First-principles data

| Crystal | Case | Method | Remark | Result |
|---|---|---|---|---|
| Ge(111) capped by a monolayer of H, one on each topmost Ge | etch step (*Ge)GeI3 + I(g) → *Ge• + GeI4(g) (I• breaking the last Ge-Ge back bond), 1.25 nm^2 surface supercell | rev-vdW-DF2//r2SCAN+rVV10 | not checked against measurements; its electronic state is in doubt; other bonds change too | desorption energy of the product molecule 0.43 eV |
| (0001)-oriented β-Si3N4 covered by OH and NH species at respective areal densities of 6.0 and 6.0 per nm² | etch step (*N)2(*NH)Si(OH) + H2O(g) + H2O(g) → (*N)(*NH)Si(OH)2 + *NH + H2O(g) (H2O breaking the Si-N back bond (to *N), with a second H2O as the proton's relay), supercell cross-section 1.50 nm² | HSE06-D3(BJ)//r2SCAN+rVV10 with a CCSD(T) cluster correction | not checked against measurements; a better way to the gas may need less; the surface is metastable, as it has a lower form | desorption energy E_des of the volatile product 0.39 eV |
| α-cristobalite SiO2(101) surface with 4.9 Si-CH3 groups per nm² | etch step (*O)3Si(CH3) + HF(g) + HF(g) → (*O)2SiF(CH3) + *OH + HF(g) (HF breaking the Si-O back bond, with a second HF as the proton's relay), supercell cross-section 1.63 nm² | HSE06-D3(BJ)//r2SCAN+rVV10 | not checked against measurements; a better way to the gas may need less | desorption energy E_des of the volatile product 0.16 eV |
| bare InAs(110) | etch step *In + *AsH2 + HBr(g) → *In-Br + AsH3(g) (HBr turning AsH2 into AsH3; once the site has reacted with 2 HBr), 1.57 nm² cell | RPBE//r2SCAN+rVV10 | not checked against measurements; a better way to the gas may need less; includes a rearrangement after desorption | desorption energy E_des of the volatile product -0.73 eV |